- 180° ferroelectric domain wall lying in the (31-40) plane of wurtzite InN, an IDB* with a kink every 3½ cells, whose step moves those kinks, at -4% biaxial strain across the polar axis: r2SCAN+rVV10 (remark: one structure has almost no gap) mean bond length of In (inside a domain) 2.124 Å, mean bond length of In (at the wall) 2.115 Å, mean bond length of In (at the moving wall's transition state) 2.112 Å